Relaxed structures from a DFT study of La on Zr's site next to interstitial H in ZrO2 (P21/c)

They can include metastable forms, forms that only their symmetry keeps from distorting, and reference structures, such as a clean host or a free molecule. Many lattices were held, and may come from another functional. Learned potentials proposed many of the starting structures, and made any amorphous part.

A supercell with the defect (1 H, 1 La, 96 O and 47 Zr atoms, charge +1, net moment 1 μB), relaxed in HSE06:
145
Lattice="-4.2917 -10.4497 -5.2508 4.2917 -10.4497 5.2508 -11.1685 5.2249 5.2802" pbc="T T T"
Zr -3.372 -10.221 -3.747
O -4.962 -9.127 -2.743
O -4.529 -11.767 -2.567
O -4.487 -6.623 -2.497
O -2.618 -14.782 -1.815
O -7.79 -9.554 -1.803
O -2.614 -9.547 -1.849
O -2.517 -4.3 -1.832
Zr -6.084 -10.647 -1.534
Zr -6.014 -5.453 -1.491
Zr -3.845 -13.228 -1.265
Zr -8.99 -8.072 -1.062
Zr -3.794 -8.069 -1.103
O -2.17 -12.158 -0.952
O -2.093 -17.401 -0.793
O -7.256 -12.166 -0.779
O -12.397 -6.975 -0.796
O -7.281 -6.929 -0.797
O -2.102 -6.929 -0.781
O -0.235 -19.638 -0.118
O -5.416 -14.343 -0.148
O -10.542 -9.195 -0.099
O -0.271 -9.18 -0.109
O -5.422 -9.124 -0.107
O -10.536 -3.959 -0.097
O -0.211 -3.957 -0.126
O -5.39 -3.941 -0.078
O -4.955 -11.639 0.094
O -10.08 -6.492 0.132
O -4.931 -6.472 0.134
O -3.556 -13.914 0.726
O -8.224 -8.715 0.821
O -3.068 -8.729 0.804
O -13.351 -3.502 0.813
O -8.204 -3.496 0.779
O -3.045 -3.515 0.797
Zr -1.321 -18.083 1.107
La -1.421 -13.022 1.135
Zr -6.488 -12.82 1.117
Zr -11.64 -7.622 1.118
Zr -6.53 -7.568 1.1
Zr -1.328 -7.596 1.094
Zr -11.623 -2.415 1.117
Zr -6.487 -2.398 1.113
Zr -1.347 -2.378 1.07
H -2.113 -10.245 1.247
Zr 0.981 -15.505 1.535
Zr 0.901 -10.255 1.525
Zr -9.406 -10.232 1.546
Zr -4.435 -10.145 1.53
Zr -9.405 -5.002 1.537
Zr -4.26 -4.993 1.549
Zr 0.925 -5.004 1.516
Zr -4.308 -15.603 1.643
Zr -4.256 0.223 1.554
O -2.489 -11.011 1.723
O -2.496 -16.507 1.808
O -7.67 -11.328 1.844
O -12.814 -6.088 1.797
O -7.688 -6.084 1.838
O -7.672 -0.885 1.815
O -2.563 -0.899 1.842
O -2.545 -6.127 1.852
O -5.825 -14.341 2.545
O -10.965 -9.111 2.516
O -5.887 -9.061 2.527
O -0.682 -9.101 2.513
O -10.964 -3.892 2.532
O -5.809 -3.868 2.53
O -0.662 -3.878 2.471
O -5.827 1.346 2.526
O -0.524 -14.49 2.649
O -5.334 -11.768 2.733
O -10.497 -6.579 2.736
O -0.201 -6.567 2.748
O -5.377 -17.035 2.779
O -10.504 -11.802 2.763
O -0.208 -11.748 2.846
O -5.363 -6.549 2.761
O -10.483 -1.36 2.763
O -5.361 -1.341 2.778
O -3.424 -14.747 3.39
O -8.64 -9.573 3.443
O 1.672 -9.546 3.419
O -8.637 -4.33 3.434
O -3.464 -4.323 3.438
O -8.643 0.868 3.447
O -8.656 -14.799 3.457
O -3.548 -9.549 3.456
Zr -12.059 -10.699 3.734
Zr -12.058 -5.461 3.719
Zr -1.79 -5.488 3.706
Zr -6.932 -0.232 3.744
Zr -6.959 -15.888 3.765
Zr -6.948 -10.674 3.761
Zr -1.761 -10.606 3.812
Zr -6.928 -5.437 3.753
Zr -12.041 -0.217 3.761
Zr -9.839 -13.281 4.18
Zr -4.672 -13.283 4.153
Zr 0.5 -13.295 4.17
Zr -9.819 -8.057 4.169
Zr 0.501 -8.055 4.153
Zr -4.706 -8.045 4.177
Zr -9.833 -2.848 4.181
Zr -4.673 -2.822 4.175
Zr -9.828 2.388 4.165
O -2.934 -12.177 4.367
O -8.114 -12.178 4.472
O 2.188 -12.152 4.464
O -8.093 -6.961 4.463
O -2.977 -6.95 4.469
O -8.115 -1.741 4.467
O -11.298 -9.305 5.119
O -6.252 -9.192 5.156
O -1.096 -9.16 5.153
O -6.237 -3.958 5.154
O -10.894 -6.463 5.33
O -10.921 -11.778 5.412
O -5.776 -11.733 5.374
O -0.656 -11.7 5.423
O -5.786 -6.489 5.4
O -0.66 -6.486 5.383
O -10.927 -1.272 5.405
O -5.789 -1.278 5.397
O -10.931 3.956 5.377
O -9.061 -8.729 6.077
O -3.933 -8.718 6.079
O 1.225 -8.711 6.066
O -9.076 -3.526 6.067
O -3.9 -3.5 6.074
O -9.07 1.728 6.082
Zr -7.353 -7.623 6.38
Zr -2.24 -7.63 6.372
Zr -7.357 -2.407 6.364
Zr -5.11 -10.245 6.795
Zr -5.108 -5.003 6.795
O -8.511 -11.37 7.114
O -8.555 -6.127 7.11
O -3.385 -6.101 7.094
O -8.546 -0.904 7.093
O -6.659 -9.113 7.774
O -6.679 -3.885 7.779
O -6.217 -6.571 8.014
Zr -7.778 -5.444 8.993
